[r2SCAN+rVV10] tetragonal BaPtSi₃ (I4mm), neutral vacancy on the Si sublattice (V_Si) (5-fold site), 25-atom cell, from the pure elements (remark: doubtful: it includes the strain energy of another functional's geometry): defect formation energy = 1.12 eV